DFT results

We ran r²SCAN on Cu4Zn3Al2 (P-3m1) and found that its cell parameter a is 4.153 Å, its lattice constant c is 7.700 Å, its D_calc is 7.280 g/cm³, its average nearest-neighbour interatomic distance is 2.515 Å and its separation of the closest pair of atoms is 2.496 Å.
When Nb2Ga (I4/mmm) is calculated with N12, the mean atomic volume is 16.9 Å^3/atom.
We ran revTPSS on ordered WSe0.5Te1.5 (P21/m) (remark: doubtful) and found that its average electron effective mass is 0.52 m_e.
We ran GGA-PBEsol on a Ge_Sb center in KMgSbCl6 (P312) (Ge doping level: 25%) and found that its net μ_spin per cell is 1 μ_B and its maximum site-projected spin moment is 0.274 μ_B.
When RbLi2YCl6(11-20) surface (R-3) (film thickness 13.0 Å) is calculated with HSE06, the calculated smallest direct gap is 6.118 eV.
We ran HSE06 on a neutral Sb vacancy in In7As5Sb2 (Immm) (28-atom cell, from the pure elements) (remark: doubtful: it includes the strain energy of another functional's geometry) and found that its formation enthalpy is -0.14 eV.
When Sn4PSe3 (I4/mmm) is calculated with PET-MAD-S 1.6 (machine-learned potential), the mean atomic volume is 25.8 Å^3/atom.
When the (100) surface of Mg2Zn3S5 (Imm2) (5.8 Å film) is calculated with GGA-PBEsol, the EA is 3.32 eV.
When a C_P center in Ba4GeP (P4/mmm) (1/4 substitution) is calculated with PET-MAD-S 1.6 (machine-learned potential), the energy of substitution is 4.64 eV.
When a Sb_Se center (site 2 of 2) in niobium(IV) selenide (NbSe2) (Cm) (1/24 substitution) is calculated with PET-MAD-S 1.6 (machine-learned potential) (remark: doubtful: it includes the strain energy of another functional's geometry), the energy of substitution is 2.07 eV.
When ordered Hf0.5Zr0.5S0.75Se1.25 (P1) is calculated with mBEEF, the calculated widest gap in the density of states around EF is 0.705 eV and the calculated energy gap between occupied and unoccupied states is 0.705 eV.
When H substituting for O in corundum-type Ti2O3 (R-3c) (4.17% H) is calculated with MS0 (remark: doubtful: the average over energy may be far from the value at the Fermi level itself, and can even change the other way), the electronic DOS in a window of about ±0.4 eV centered on the Fermi energy is 0.361 states/eV per atom.